gaseous W(iPr)Cl5, name: pentachloro(isopropyl)tungsten; ωB97X-D3(BJ); largest Cl–W–Cl bond angle 167 degrees
gaseous WCl5(C2H4)⁺, singlet, cation of: pentachloro(ethylene)tungsten; ωB97X-D3(BJ); largest Cl–W–Cl bond angle 171 degrees